DFT results

At the DFT-HSE06 level, a slab cut parallel to the (001) plane of Pt-Cu compound Pt2Cu (approximately 11 Å thick, with Pd on the outermost Pt sites) shows a work function of 5.11 eV.